Computed values

With r²SCAN50, we obtain for Ba1 Ni1 O2 (Cmcm) ((100) plane strained biaxially by +2.4%) a calculated E_g^dir of 6.679 eV.

With HSE06, we obtain for Ga2 Mg1 S2 Se2 (C2) (fixed MgAl2Se2S2 cell) a calculated E_g^dir of 2.704 eV.

With HSE06, we obtain for Ba2 Ga1 In1 O5 (Cm) (+1% biaxial strain in (001), no Poisson relaxation) a calculated E_g^dir of 3.610 eV.

Calculations on ordered In0.75Ga0.25P0.75As0.25 (Amm2) with LDA (remark: doubtful: the gap is so narrow that the bands may be crossed or inverted) yield a calculated E_g^dir of 0.026 eV.

With HISS, we obtain for CIN (Pmmn) a calculated E_g^dir of 5.480 eV.

Calculations on C12H10Cl2ZnN2O4 (P-1) (fixed C12H10Cl2HgN2O4 cell) with r2SCAN yield a calculated E_g^dir of 2.981 eV.

Calculations on C2H4FNS (P-1) (under an applied pressure of 3 GPa) with HSE06+D3 (remark: doubtful: the k-points may have missed a band edge, or a crossing of bands) yield a calculated E_g^dir of 4.132 eV.

With B1WC, we obtain for ordered In0.6Ga0.4P0.4As0.6 (Cm) a calculated E_g^dir of 1.013 eV.